- adsorbed Ru(CO)4 splitting into adsorbed Ru(CO)3 and adsorbed CO on the Al-terminated (100) facet of RuAl, precovered with 7.4 CO nm⁻², 1.07 nm² cell: rev-vdW-DF2 (remark: this method missed its lab check on clean surfaces' barriers; an adsorbed state may be short-lived) reaction barrier measured from the adsorbed reactant 0.12 eV
- the reaction C2H5* → C2H4* + H* on Al/Cu-terminated η2-CuAl(001) (axes b < c < a): harmonic transition-state theory on optB88-vdW//rev-vdW-DF2 (remark: the same calculation in rev-vdW-DF2 missed its lab check on barriers) lg(k_fwd/s⁻¹) at 200 °C -0.8, lg(k_fwd/s⁻¹) at 300 °C 1.4, lg(k_fwd/s⁻¹) at 400 °C 3.0, base-10 logarithm of the per-site reverse rate constant in s⁻¹ at 300 °C and unit coverages 1.6
- conversion of adsorbed H2O and adsorbed fluorine into adsorbed HF and adsorbed OH on Pt(111): harmonic transition-state theory on r²SCAN+rVV10//rev-vdW-DF2 (remark: the same calculation in rev-vdW-DF2 missed its lab check on barriers; a lower minimum lies just before the saddle; the saddle is mainly another motion than the bond's breaking) 200 °C forward rate constant per site at unit coverages, log10(k/s⁻¹) 12.3, 300 °C forward rate constant per site at unit coverages, log10(k/s⁻¹) 12.2, 400 °C forward rate constant per site at unit coverages, log10(k/s⁻¹) 12.0
- non-crystalline In-Ga oxide of metal composition In:Ga = 1:1, Ga atom (neighbours O at 1.88, 1.90, 1.91 and 2.03 Å; H at 1.67 Å; nearest metal In at 2.94 Å; 1.67 Å from the defect) at an O vacancy with one H 2.1 Å away (charge -1; as H on metal; the missing O was bonded to 1 In and 2 Ga; the metals nearest to the vacant site are Ga at 1.4 Å, In at 1.7 Å, Ga at 2.5 Å, Ga at 3.4 Å and Ga at 3.4 Å): HSE06 on r²SCAN geometries (remark: such values missed their lab check; a learned potential made the glass; the structure isn't a minimum in HSE06; metals trap two of the electrons, and in HSE06 such forms are almost never as stable as charge +1) ⁷¹Ga quadrupolar coupling constant C_Q 19.5 MHz, EFG asymmetry parameter η 0.52
- Pca2₁ HfO2 with 6.25% Ca on cation sites, compensated by vacancies on 3.12% of O sites, (001) film at 0% biaxial strain, one quasi-random Hf30Ca2O62 cell, uniform polarization reversal through the tetragonal structure: GGA-PBEsol (remark: the same calculation in r2SCAN+rVV10 missed its lab check; the tetragonal structure is distorted; real films switch at far lower fields) intrinsic coercive field for forward switching, from the steepest slope of the energy path 15.4 MV/cm, theoretical intrinsic coercivity from the steepest slope of the polarization-reversal path, backward 10.4 MV/cm
- aqueous reaction of HF2⁻ and NH4⁺ with Si(NH2)(OH)2-NHSiH3 (a model cluster for Si3N4) that breaks the Si–N bond, 3 further explicit waters, etchant at 1 mol/L, its parts already together, associative path: ωB97M-V/SMD//B3LYP-D4 (remark: this method missed its lab check; the change with temperature is unreliable; probably overstates the barrier, as another protonated group would leave first; ωB97M-V's Si-N barriers are far below those from measured etch rates) overall free-energy barrier ΔG‡ (80 °C, largest climb from the reactants or any earlier minimum) 53.2 kJ/mol, decadic logarithm of the Eyring–Polanyi rate per bond in s⁻¹ at 80 °C with the pre-formed etchant complex at 1 mol dm⁻³ 5.0
- reaction MoCp2Cl2(g) + H2O2(g) → Mo(s) + 5/3 CpH(g) + 5/3 CO(g) + 1/6 O2(g) + 2 HCl(g): ωB97M(2) with measured sublimation enthalpies (remark: the same calculation in ωB97M-V missed its lab check) heat of reaction at 298 K (ΔH) 0.22 eV
- non-crystalline In-Zn oxide of metal composition In:Zn = 5:1, In atom (bonded to 6 O; 3.56 Å from the defect) at an O vacancy holding two H (charge +2; as one H on metal and a hydroxyl; the missing O was bonded to 3 In; nearest metals In at 2.0 Å, In at 2.1 Å, In at 2.3 Å, Zn at 3.4 Å and In at 3.6 Å): r2SCAN meta-GGA (remark: not checked against measurements; a learned potential made the glass; without the cell's charged background, about 0.2 eV higher per unit of positive charge; with the core hole its sign may differ) In 1s binding energy shift in the initial-state approximation, relative to the In mean in the pristine film 0.23 eV, In 1s binding energy shift in the initial-state approximation, relative to the same atom without the defect 0.13 eV
- polar orthorhombic Hf0.5Zr0.5O2 with Ti substituting for 12.5% of the cations, clamped to the polar phase's (111) plane at -2% biaxial strain, in its own lowest orientation, one quasi-random Hf14Zr14Ti4O64 cell: HSE06 on r²SCAN+rVV10 geometries (remark: not checked against measurements) relative energy (polar Pca2_1 film = 0) -0.6 meV per formula unit
- Mg-Mo co-doped wurtzite GaN with 12.5% Mg and 4.17% Mo on the cation sites, stress-free, one quasi-random Ga40Mg6Mo2N48 cell: HSE06 on r²SCAN+rVV10 geometries (remark: this method missed its lab check) theoretical band gap (counting any defect levels) 1.9 eV
- alpha-quartz GeO2 (P3121), P on Ge's site next to a vacancy of Ge, charge -3, atom: Ge with 5 O at 1.80 to 1.90 Å and 1 Ge at 2.68 Å, 1.9 Å from the defect: r2SCAN meta-GGA QTAIM atomic charge of Ge in the ground state 2.49 e, Δq_Bader(Ge) relative to the pristine bulk -0.03 e
- amorphous multicomponent oxide with In, Ga and Zn cations in a mole ratio of 10:1:1, O atom (bonded to 3 In and 1 Zn; 3.85 Å from the defect) at an O vacancy (charge 0; the missing O was bonded to 3 In and 1 Zn; nearest metals In at 2.1 Å, In at 2.1 Å, Zn at 2.6 Å, In at 2.9 Å and Zn at 3.7 Å): LAK on r²SCAN geometries (remark: such values missed their lab check; a learned potential made the glass) ¹⁷O quadrupolar coupling constant C_Q 3.15 MHz